First-principles data

HfPtZn₂ (Fm-3m), (211)-oriented surface by DFT-r2SCAN → γ_surf 1.40 J/m2